{"formula": "yttrium iridium oxide Y5Ir2O12", "sg": "C2/m", "case": "neutral O vacancy, O-rich", "xc": "DFT-r2SCAN", "energy of formation [eV]": 2.95}
{"formula": "BaLaMgRuO6", "sg": "I-4", "case": "neutral O vacancy, O-rich", "xc": "DFT-r2SCAN", "energy of formation [eV]": 3.92}
{"formula": "barium erbium cobalt oxide BaEr2CoO5", "sg": "Immm", "case": "neutral O vacancy, O-rich", "xc": "r²SCAN+U", "energy of formation [eV]": 5.22}
{"formula": "K2AsH", "sg": "Cmcm", "case": "neutral K vacancy, K-rich", "xc": "DFT-r2SCAN", "energy of formation [eV]": 2.10}
{"formula": "layered perovskite Ca3Ti2O7", "case": "neutral O vacancy, O-rich", "xc": "DFT-r2SCAN", "energy of formation [eV]": 5.34}
{"formula": "CdZn7O8", "sg": "Cm", "case": "neutral O vacancy, O-rich", "xc": "DFT-r2SCAN", "energy of formation [eV]": 3.24}
{"formula": "LaMg2Ag4", "sg": "I4/mmm", "case": "neutral La vacancy, La-rich", "xc": "DFT-r2SCAN", "energy of formation [eV]": 3.01}
{"formula": "titanium tin oxide Ti2Sn3O10", "sg": "Cmm2", "case": "neutral O vacancy, O-rich", "xc": "DFT-r2SCAN", "energy of formation [eV]": 4.25}
{"formula": "Ag2HgSiTeSe3", "sg": "P1", "case": "neutral Ag vacancy, Ag-rich", "xc": "r²SCAN+rVV10", "energy of formation [eV]": 0.57}
{"formula": "Cd2ZnTe2Se", "sg": "Cmc21", "case": "neutral Cd vacancy, Cd-rich", "xc": "r²SCAN+rVV10", "energy of formation [eV]": 2.89}
{"formula": "mercury cadmium telluride HgCd2Te3", "sg": "Cc", "case": "neutral Te vacancy, Te-rich", "xc": "r²SCAN+rVV10", "energy of formation [eV]": 1.90}
{"formula": "SrCaLaBiO6", "sg": "Pc", "case": "neutral Bi vacancy, Bi-rich", "xc": "DFT-r2SCAN", "energy of formation [eV]": 8.86}